DFT results

Formula  Space group  Theory  V/N [Å^3/atom]
Na2TlSbSe4  No. 121  PET-OMat-S (machine-learned potential)  32.2